SevenNet-l3i5 (machine-learned potential) run on MgH₄O₂Cl₂ (C2/m), neutral interstitial Li atom (Liᵢ), 36-atom supercell, elemental reference states finished: defect formation energy = -1.09 eV
PBEsol run on Sn₃GeSi₂N₈ (Imm2), neutral vacant Sn site (Va_Sn) (6-fold site), 28-atom supercell, elemental reference states finished: defect formation energy = 6.86 eV
PBEsol run on ScHfSi (P6₃/mmc), neutral vacant Hf site (Va_Hf), 36-atom supercell, elemental reference states finished: defect formation energy = 0.12 eV
PET-OMat-S (machine-learned potential) run on TiTa₂N₃ (I4/mmm), neutral Ti antisite on the Ta site (Ti_Ta), 30-atom supercell, elemental reference states finished: defect formation energy = -1.82 eV
PET-OMat-S (machine-learned potential) run on GeBi2Sb2Te7 (P-3m1), neutral Te interstitial, 36-atom cell, from the pure elements (remark: doubtful: it includes the strain energy of another functional's geometry) finished: defect formation energy = 1.70 eV
MACE-MPA-0 (machine-learned potential) run on TaSiC₂ (P3m1), neutral C interstitial (Cᵢ), 36-atom supercell, elemental reference states finished: defect formation energy = 1.71 eV
PBEsol run on MgCdZn₂O₄ (P3m1), neutral Mg interstitial (Mgᵢ), 32-atom supercell, elemental reference states finished: defect formation energy = -0.85 eV
PBEsol run on 2H-SiC (P6₃mc), neutral C antisite on the Si site (C_Si), -0.75% biaxial (0001) strain, 36-atom supercell, C-rich conditions finished: defect formation energy = 2.82 eV
SevenNet-l3i5 (machine-learned potential) run on YInSc₄N₆ (Cmmm), neutral vacant N site (Va_N) (site 1 of 4), 24-atom supercell, elemental reference states finished: defect formation energy = 1.80 eV
PBE run on In₄AsSb₃ (P4̄m2), neutral In antisite on the Sb site (In_Sb) (site 1 of 2), 32-atom supercell, elemental reference states (remark: doubtful) finished: defect formation energy = 0.88 eV
LAK run on Li2PtH4 (I4/mmm), neutral Pt vacancy, 28-atom cell, from the pure elements (remark: doubtful: it includes the strain energy of another functional's geometry) finished: defect formation energy = 3.15 eV
LDA run on WVS₂Se₂ (P6̄m2), neutral vacant W site (Va_W), 24-atom supercell, elemental reference states (remark: doubtful: it includes the strain energy of another functional's geometry) finished: defect formation energy = 4.75 eV
r²SCAN+rVV10 run on NbWMo2S8 (P1), neutral S vacancy (site 6 of 8), 24-atom cell, from the pure elements (remark: doubtful: it includes the strain energy of another functional's geometry) finished: defect formation energy = 3.11 eV
PBEsol run on SnMgO₂ (P2₁/m), neutral vacant Sn site (Va_Sn), 32-atom supercell, elemental reference states finished: defect formation energy = 3.61 eV
PBEsol run on InAlNSb (P3m1), neutral N vacancy, 36-atom cell, from the pure elements finished: defect formation energy = 0.20 eV
PBE run on δ-TiN, neutral vacant Ti site (Va_Ti), 32-atom cell, Ti-rich growth conditions (remark: doubtful: it includes the strain energy of another functional's geometry) finished: defect formation energy = 3.31 eV
PET-OMat-S (machine-learned potential) run on AgCd₂AlTe₄ (Pmm2), neutral Te antisite on the Cd site (Te_Cd), 32-atom supercell, elemental reference states finished: defect formation energy = 1.80 eV
PBEsol run on GeSi₁₅ (Cm), neutral vacant Si site (Va_Si) (site 7 of 15), 48-atom cell, Si-rich growth conditions (remark: doubtful) finished: defect formation energy = 2.68 eV
PBE run on Pd (Fm-3m), neutral Pd vacancy, 27-atom cell, from the pure elements finished: defect formation energy = 1.29 eV; vs expt.: Pd (fcc, Fm-3m): vacancy formation energy 1.85 eV
AM05 run on Hf₈N₅ (P4̄m2), neutral vacant Hf site (Va_Hf) (site 2 of 4), 26-atom cell, Hf-rich growth conditions (remark: doubtful: it includes the strain energy of another functional's geometry) finished: defect formation energy = 3.21 eV
PBEsol run on 15R-ZnS (R3m), neutral vacant Zn site (Va_Zn) (site 5 of 5), 40-atom cell, S-rich growth conditions finished: defect formation energy = 2.38 eV
r2SCAN run on TaSnS₄ (P2/m), neutral Sn interstitial (Snᵢ), 24-atom supercell, elemental reference states (remark: doubtful: it includes the strain energy of another functional's geometry) finished: defect formation energy = 1.17 eV
LDA run on Ga₆P₅As (P3m1), neutral vacant Ga site (Va_Ga) (site 6 of 6), 36-atom supercell, elemental reference states (remark: doubtful) finished: defect formation energy = 3.05 eV
optB88-vdW run on GeSi₉C₂ (P1), neutral vacant C site (Va_C) (site 1 of 2), 24-atom supercell, elemental reference states (remark: doubtful: it includes the strain energy of another functional's geometry) finished: defect formation energy = 0.26 eV
PBEsol run on Zr₈C₃N₅ (P1), neutral vacant N site (Va_N) (site 5 of 5), 32-atom supercell, elemental reference states finished: defect formation energy = 3.29 eV
PET-OMAD-S (machine-learned potential) run on Ti₂GeSi₃ (C2), neutral Si antisite on the Ti site (Si_Ti) (next to 3 Ge and 7 Si), 36-atom supercell, elemental reference states finished: defect formation energy = 3.85 eV
MACE-MPA-0 (machine-learned potential) run on YSc₄N₅ (I4/mmm), neutral vacant N site (Va_N) (next to 5 Sc and 1 Y), 50-atom supercell, elemental reference states finished: defect formation energy = 2.90 eV
optB86b-vdW run on HfZrCN (P4/mmm), neutral vacant Zr site (Va_Zr), 32-atom supercell, elemental reference states (remark: doubtful: it includes the strain energy of another functional's geometry) finished: defect formation energy = 6.43 eV
PBE+D3(BJ) run on WMoS₄ (P6̄m2), neutral interstitial Li atom (Liᵢ), 24-atom supercell, elemental reference states finished: defect formation energy = -0.59 eV
PBEsol run on CSi₇ (Amm2), neutral vacant Si site (Va_Si) (site 5 of 5), 32-atom cell, C-rich growth conditions finished: defect formation energy = 1.33 eV
PBEsol run on Ti₈C₅ (R3̄m), neutral interstitial N atom (Nᵢ), 26-atom cell, Ti-rich growth conditions finished: defect formation energy = -3.98 eV
SevenNet-0 (machine-learned potential) run on hexagonal close-packed Al, neutral interstitial N atom (Nᵢ), -2.4% biaxial (0001) strain, 36-atom supercell, elemental reference states finished: defect formation energy = -0.76 eV